Simulation summary

## Mg5PdAl (P4/mmm), neutral Pd on the Al site (PdAl), 56-atom cell, from the pure elements
DFT-LDA results
remark: doubtful: it includes the strain energy of another functional's geometry
defect formation energy: -1.17 eV